First-principles data

Task: estimate the r²SCAN+rVV10 result for a SrTiO₃-based perovskite alloy with 4 Ca on the Sr sublattice and 4 Zr on the Ti sublattice per 8 formula units (space group P1, single quasi-random configuration, relaxed stress-free cell) (remark: not checked against measurements).
Answer: mean bond length of Sr 2.642 Å, shortest bond of Sr 2.413 Å, effective coordination number of Sr 8.4, largest displacement of Sr from its ideal site 0.20 Å, mean bond length of Ca 2.511 Å and shortest bond of Ca 2.336 Å

Q: What does r²SCAN+rVV10 give for a SrTiO₃-based perovskite alloy with 4 Ba on the Sr sublattice and 4 Hf on the Ti sublattice per 8 formula units (one quasi-random supercell, relaxed to zero stress, SG Cc) (remark: not checked against measurements)?
A: The mean bond length of Sr is 2.792 Å, the shortest bond of Sr is 2.595 Å, the effective coordination number of Sr is 10.9, the largest displacement of Sr from its ideal site is 0.13 Å, the mean bond length of Ba is 2.857 Å and the shortest bond of Ba is 2.735 Å.